DFT results

We ran HSE06+SOC on positive charge carriers (holes) in Na<sub>2</sub>CN<sub>2</sub> (C2/m) and found that its Seebeck coefficient at 900 K and a carrier concentration of 1e+18 cm⁻³ is 893 uV/K, its Seebeck coefficient at 900 K and a carrier concentration of 1e+19 cm⁻³ is 695 uV/K, its Seebeck coefficient at 900 K and a carrier concentration of 1e+20 cm⁻³ is 497 uV/K and its Seebeck coefficient at 900 K and a carrier concentration of 1e+21 cm⁻³ is 300 uV/K.
When holes in CaPO3F·2H2O (P-1) is calculated with HSE06+SOC (remark: The holes are so heavy that they may hop rather than move in bands, which the calculation assumes), the Seebeck coefficient at 900 K and a carrier concentration of 1e+18 cm⁻³ is 814 uV/K, the Seebeck coefficient at 900 K and a carrier concentration of 1e+19 cm⁻³ is 616 uV/K, the Seebeck coefficient at 900 K and a carrier concentration of 1e+20 cm⁻³ is 417 uV/K and the Seebeck coefficient at 900 K and a carrier concentration of 1e+21 cm⁻³ is 216 uV/K.
When positive charge carriers (holes) in indium aluminum phosphide (InAlP<sub>2</sub>) (P-4m2) is calculated with HSE06+SOC, the Seebeck coefficient at 900 K and a carrier concentration of 1e+18 cm⁻³ is 674 uV/K, the Seebeck coefficient at 900 K and a carrier concentration of 1e+19 cm⁻³ is 477 uV/K, the Seebeck coefficient at 900 K and a carrier concentration of 1e+20 cm⁻³ is 287 uV/K and the Seebeck coefficient at 900 K and a carrier concentration of 1e+21 cm⁻³ is 135 uV/K.
We ran r2SCAN+SOC on CB electrons in silver tungsten oxide (Ag<sub>2</sub>W<sub>2</sub>O<sub>7</sub>) (P-1) and found that its Seebeck coefficient at 900 K and a carrier concentration of 1e+18 cm⁻³ is -732 uV/K, its Seebeck coefficient at 900 K and a carrier concentration of 1e+19 cm⁻³ is -534 uV/K, its Seebeck coefficient at 900 K and a carrier concentration of 1e+20 cm⁻³ is -336 uV/K and its Seebeck coefficient at 900 K and a carrier concentration of 1e+21 cm⁻³ is -136 uV/K.